r²SCAN-D4/SMD//B3LYP-D4 with no outer waters gives the aqueous conversion of [Cu(SO3)(H2O)3] (square pyramidal, doublet, ligand bound by 2 O) to [Cu(SO3)(H2O)2] (square planar, doublet, ligand bound by 2 O) (balanced by liquid water; ligand, in any protonation state: sulfite) (remark: not checked against measurements) a standard Gibbs energy change at 25 °C of 6.6 kJ/mol.
PBE0-D3(BJ)/SMD//B3LYP-D4 with no outer waters predicts that the aqueous conversion of [Hg(SO4)(H2O)5] (octahedral, singlet, ligand bound by 1 sulfuryl O) to [Hg(SO4)(H2O)3] (seesaw, singlet, ligand bound by 1 sulfuryl O) (balanced by liquid water; ligand, in any protonation state: sulfate) (remark: not checked against measurements) has a standard Gibbs energy change at 25 °C of 4.0 kJ/mol.
PBE0-D3(BJ)/SMD//B3LYP-D4 with no outer waters gives the aqueous conversion of [Ni(C6H4O2)(OH)(H2O)3]⁻ (octahedral, triplet, ligand bound by 2 phenolic O) to [Ni(C6H4O2)(OH)(H2O)]⁻ (tetrahedral, triplet, ligand bound by 2 phenolic O) (balanced by liquid water; ligand, in any protonation state: catecholate) (remark: not checked against measurements) a standard Gibbs energy change at 25 °C of 1.6 kJ/mol.
PBE0-D3(BJ)/SMD//B3LYP-D4 with no outer waters predicts that the aqueous conversion of [Cu(C3H4N2)(H2O)5]²⁺ (octahedral, doublet, ligand bound by 1 ring N, protonated at ring N) to [Cu(C3H4N2)(H2O)4]²⁺ (square pyramidal, doublet, ligand bound by 1 ring N, protonated at ring N) (balanced by liquid water; ligand, in any protonation state: pyrazole) (remark: not checked against measurements) has a standard Gibbs energy change at 25 °C of 4.2 kJ/mol.